DFT results

| Compound | Case | Theory | Remark | Band composition (share of the assigned motion) [%] |
|---|---|---|---|---|
| α-cristobalite SiO2(101) with 4.9 single silanols per nm² | band of the skeletal bend at C bonded to Mo and O (mixed with the skeletal bend at Mo bonded to five C and O; the highest in wavenumber of 4 such; one mode per cell) at the reacting site after the step Mo(CO)6 → Mo(CO)5* + CO, 1.6 nm² cell | r²SCAN+rVV10 | the product may have lower forms | 45 |